* Bi2Te3, sheet, two layers, parallel, Te over a deeper Te: HSE06 EA 4.35 eV
* ordered Ta$_{0.5}$Nb$_{0.5}$C [No. 187]: PBE mean atomic volume 13.2 Å³ per atom
* NbS$_2$ (niobium disulfide), 2D slab: rVV10 formation energy per atom -1.04 eV atom⁻¹
* HfSTe, 2D slab, two layers, turned 180°, Te over Hf: optB86b-vdW (remark: doubtful) work function φ 4.97 eV
* ordered In$_{0.5}$Ga$_{0.5}$Te, 2D slab, two layers, parallel, Te over Te: SCAN (remark: doubtful) valence band maximum below the vacuum level 5.43 eV
* ordered In$_{0.5}$Al$_{0.5}$As$_{0.75}$Sb$_{0.25}$ [No. 5]: PBEsol formation energy per atom -0.25 eV atom⁻¹
* zinc-blende Si$_{0.5}$Ge$_{0.5}$, 1 + 1 superlattice: SevenNet-0 (machine-learned potential) mean atomic volume 21.9 Å³ per atom
* ordered Zr$_{0.5}$Ti$_{0.5}$ [No. 187], 1 + 1 superlattice: PBE theoretical VBM–CBM gap 0.00 eV